Relaxed structures from a DFT study of Rh(acac)(CO)2 adsorbed on Rh(211) precovered with 5.6 Al per nm²

They can include metastable forms and reference structures, such as a clean host or a free molecule. Learned potentials proposed many of the starting structures, and made any amorphous part.

A slab (Al10C7H7O4Rh121), relaxed in rev-vdW-DF2 with the first 60 atoms held:
149
Lattice="13.4753 0 0 -2.6951 13.2031 0 0 0 27.5" pbc="T T F"
Rh 6.738 0 6
Rh -0.27 1.32 6
Rh 6.199 2.641 6
Rh -0.808 3.961 6
Rh 5.66 5.281 6
Rh -1.347 6.601 6
Rh 5.121 7.922 6
Rh -1.887 9.242 6
Rh 4.582 10.562 6
Rh -2.426 11.883 6
Rh 2.156 0.44 6.778
Rh 8.624 1.76 6.778
Rh 1.617 3.081 6.778
Rh 8.085 4.401 6.778
Rh 1.078 5.721 6.778
Rh 7.546 7.042 6.778
Rh 0.539 8.362 6.778
Rh 7.007 9.682 6.778
Rh 0 11.002 6.778
Rh 6.468 12.323 6.778
Rh 11.05 0.88 7.556
Rh 4.043 2.2 7.556
Rh 10.511 3.521 7.556
Rh 3.504 4.841 7.556
Rh 9.972 6.161 7.556
Rh 2.965 7.482 7.556
Rh 9.433 8.802 7.556
Rh 2.426 10.122 7.556
Rh 8.894 11.443 7.556
Rh 1.887 12.763 7.556
Rh 0 0 8.334
Rh 6.468 1.32 8.334
Rh -0.539 2.641 8.334
Rh 5.929 3.961 8.334
Rh -1.078 5.281 8.334
Rh 5.39 6.601 8.334
Rh -1.617 7.922 8.334
Rh 4.851 9.242 8.334
Rh -2.156 10.562 8.334
Rh 4.312 11.883 8.334
Rh 8.894 0.44 9.112
Rh 1.887 1.76 9.112
Rh 8.355 3.081 9.112
Rh 1.347 4.401 9.112
Rh 7.816 5.721 9.112
Rh 0.808 7.042 9.112
Rh 7.277 8.362 9.112
Rh 0.27 9.682 9.112
Rh 6.738 11.002 9.112
Rh -0.269 12.323 9.112
Rh 4.312 0.88 9.89
Rh 10.78 2.2 9.89
Rh 3.773 3.521 9.89
Rh 10.241 4.841 9.89
Rh 3.234 6.161 9.89
Rh 9.702 7.482 9.89
Rh 2.695 8.802 9.89
Rh 9.163 10.122 9.89
Rh 2.156 11.443 9.89
Rh 8.624 12.763 9.89
Rh 13.193 1.325 10.605
Rh 6.185 2.637 10.591
Rh 12.653 3.969 10.609
Rh 5.645 5.279 10.596
Rh 12.117 6.6 10.613
Rh 5.103 7.92 10.606
Rh 11.582 9.232 10.607
Rh 4.566 10.561 10.596
Rh 11.042 11.876 10.603
Rh 4.029 13.201 10.591
Rh 1.589 3.076 11.448
Rh 7.521 7.042 11.446
Rh 6.986 9.68 11.444
Rh -0.026 10.997 11.448
Rh 2.127 0.434 11.456
Rh 8.596 1.753 11.454
Rh 8.056 4.394 11.451
Rh 1.052 5.715 11.451
Rh 0.514 8.359 11.452
Rh 6.442 12.317 11.45
Rh 11.041 0.876 12.198
Rh 4.02 2.199 12.196
Rh 10.508 3.515 12.182
Rh 3.483 4.848 12.225
Rh 9.967 6.16 12.167
Rh 2.941 7.48 12.221
Rh 9.432 8.809 12.18
Rh 2.41 10.111 12.224
Rh 8.888 11.445 12.195
Rh 1.868 12.752 12.197
Rh 6.454 1.313 12.927
Rh 5.909 3.949 12.917
Rh 5.361 6.598 12.922
Rh 4.829 9.243 12.926
Rh 4.304 11.885 12.925
Rh 10.773 13.202 12.946
Rh 12.932 2.645 12.957
Rh 12.391 5.293 13.021
Rh 11.858 7.909 13.02
Rh -2.156 10.558 12.956
Rh 0.797 7.039 13.742
Rh 8.86 0.432 13.835
Rh 1.849 1.751 13.847
Rh 8.297 3.056 13.844
Rh 1.329 4.384 13.796
Rh 7.747 5.709 13.845
Rh 7.234 8.366 13.833
Rh 0.248 9.689 13.796
Rh 6.718 10.995 13.831
Rh -0.304 12.313 13.847
Rh 10.144 4.829 14.422
Rh 9.613 7.453 14.422
Rh 4.308 0.877 14.502
Rh 10.771 2.216 14.517
Rh 3.781 3.493 14.505
Rh 9.167 10.104 14.517
Rh 2.162 11.471 14.506
Rh 8.619 12.762 14.511
Rh 3.274 6.13 14.763
Rh 2.725 8.851 14.763
Al 5.078 7.912 15.027
Al 13.083 1.299 15.085
Al 6.093 2.607 15.084
Al 12.506 3.952 15.128
Al 5.605 5.23 15.056
Al 11.445 9.19 15.128
Al 4.54 10.591 15.054
Al 10.933 11.857 15.085
Al 3.944 13.195 15.083
Al 11.859 6.547 15.234
Rh 1.375 7.161 16.381
O -0.875 5.3 16.469
O -1.423 7.985 16.469
C 3.008 5.933 16.683
C 2.398 8.933 16.682
H 1.125 3.737 17.379
C 0.091 5.622 17.428
C -0.408 8.068 17.429
H -0.203 10.209 17.385
O 3.456 5.522 17.698
O 2.646 9.488 17.697
C 0.646 4.41 18.108
C 0.044 6.886 18.073
C -0.377 9.399 18.112
H -0.181 3.86 18.59
H -1.352 9.576 18.596
H 1.391 4.68 18.863
H 0.417 9.443 18.866
H 0.575 6.993 19.021

A slab (Al10C7H7O4Rh121), relaxed in rev-vdW-DF2 with the first 60 atoms held:
149
Lattice="13.4753 0 0 -2.6951 13.2031 0 0 0 27.5" pbc="T T F"
Rh 6.738 0 6
Rh -0.27 1.32 6
Rh 6.199 2.641 6
Rh -0.808 3.961 6
Rh 5.66 5.281 6
Rh -1.347 6.601 6
Rh 5.121 7.922 6
Rh -1.887 9.242 6
Rh 4.582 10.562 6
Rh -2.426 11.883 6
Rh 2.156 0.44 6.778
Rh 8.624 1.76 6.778
Rh 1.617 3.081 6.778
Rh 8.085 4.401 6.778
Rh 1.078 5.721 6.778
Rh 7.546 7.042 6.778
Rh 0.539 8.362 6.778
Rh 7.007 9.682 6.778
Rh 0 11.002 6.778
Rh 6.468 12.323 6.778
Rh 11.05 0.88 7.556
Rh 4.043 2.2 7.556
Rh 10.511 3.521 7.556
Rh 3.504 4.841 7.556
Rh 9.972 6.161 7.556
Rh 2.965 7.482 7.556
Rh 9.433 8.802 7.556
Rh 2.426 10.122 7.556
Rh 8.894 11.443 7.556
Rh 1.887 12.763 7.556
Rh 0 0 8.334
Rh 6.468 1.32 8.334
Rh -0.539 2.641 8.334
Rh 5.929 3.961 8.334
Rh -1.078 5.281 8.334
Rh 5.39 6.601 8.334
Rh -1.617 7.922 8.334
Rh 4.851 9.242 8.334
Rh -2.156 10.562 8.334
Rh 4.312 11.883 8.334
Rh 8.894 0.44 9.112
Rh 1.887 1.76 9.112
Rh 8.355 3.081 9.112
Rh 1.347 4.401 9.112
Rh 7.816 5.721 9.112
Rh 0.808 7.042 9.112
Rh 7.277 8.362 9.112
Rh 0.27 9.682 9.112
Rh 6.738 11.002 9.112
Rh -0.269 12.323 9.112
Rh 4.312 0.88 9.89
Rh 10.78 2.2 9.89
Rh 3.773 3.521 9.89
Rh 10.241 4.841 9.89
Rh 3.234 6.161 9.89
Rh 9.702 7.482 9.89
Rh 2.695 8.802 9.89
Rh 9.163 10.122 9.89
Rh 2.156 11.443 9.89
Rh 8.624 12.763 9.89
Rh 13.188 1.318 10.606
Rh 6.192 2.63 10.607
Rh 12.651 3.959 10.596
Rh 5.652 5.274 10.603
Rh 12.114 6.599 10.591
Rh 5.108 7.927 10.605
Rh 11.576 9.238 10.591
Rh 4.568 10.57 10.609
Rh 11.035 11.88 10.596
Rh 4.032 13.202 10.613
Rh 2.131 0.44 11.446
Rh 1.595 3.078 11.444
Rh 8.059 4.395 11.448
Rh 6.98 9.677 11.448
Rh 8.599 1.757 11.452
Rh 1.052 5.715 11.45
Rh 7.517 7.035 11.456
Rh 0.511 8.354 11.454
Rh -0.03 10.996 11.451
Rh 6.443 12.316 11.451
Rh 11.026 0.879 12.221
Rh 4.042 2.207 12.18
Rh 10.495 3.509 12.224
Rh 3.498 4.843 12.195
Rh 9.953 6.15 12.197
Rh 2.956 7.478 12.198
Rh 9.41 8.8 12.196
Rh 2.423 10.116 12.182
Rh 8.873 11.45 12.225
Rh 1.882 12.762 12.167
Rh 12.914 2.642 12.926
Rh 12.389 5.283 12.925
Rh 5.383 6.6 12.946
Rh 11.844 7.914 12.927
Rh 11.299 10.551 12.917
Rh 10.751 13.199 12.922
Rh 6.467 1.308 13.021
Rh 5.929 3.956 12.956
Rh 4.847 9.246 12.958
Rh 4.305 11.895 13.021
Rh 8.882 0.437 13.742
Rh 1.844 1.764 13.833
Rh 8.333 3.087 13.796
Rh 1.328 4.393 13.831
Rh 7.781 5.712 13.847
Rh 0.775 7.033 13.835
Rh 7.239 8.352 13.847
Rh 0.211 9.657 13.843
Rh 6.719 10.986 13.796
Rh -0.338 12.311 13.845
Rh 4.223 0.851 14.422
Rh 2.058 11.431 14.422
Rh 3.777 3.502 14.517
Rh 10.248 4.87 14.506
Rh 3.229 6.16 14.511
Rh 9.698 7.478 14.502
Rh 2.685 8.817 14.517
Rh 9.172 10.095 14.505
Rh 10.81 2.249 14.763
Rh 8.664 12.732 14.763
Al 13.164 1.31 15.027
Al 6.055 2.588 15.129
Al 12.625 3.989 15.054
Al 5.543 5.255 15.085
Al 12.029 6.593 15.083
Al 4.998 7.9 15.085
Al 11.483 9.209 15.084
Al 4.419 10.552 15.127
Al 10.995 11.832 15.056
Al 3.774 13.147 15.234
Rh 9.459 0.559 16.381
O 6.662 1.382 16.47
O 4.514 11.899 16.468
C 10.482 2.332 16.681
C 8.4 12.539 16.683
C 7.676 1.463 17.43
H 7.887 3.604 17.394
H 6.517 10.334 17.373
C 5.483 12.22 17.425
O 10.727 2.889 17.695
O 8.849 12.131 17.699
C 8.129 0.28 18.073
C 7.707 2.793 18.117
C 6.037 11.007 18.103
H 6.729 2.971 18.595
H 5.21 10.457 18.584
H 8.495 2.833 18.877
H 6.782 11.275 18.86
H 8.66 0.387 19.021
